{"compound": "O at the Σ9 (221)[1-10] symmetric tilt grain boundary in fcc Rh", "system": "1.15 at/nm² of solute", "method": "RPBE", "remark": "the same calculation in r2SCAN missed its lab check", "segregation energy from its most stable site in bulk Rh (negative if bound) (most stable site) [eV]": -0.96}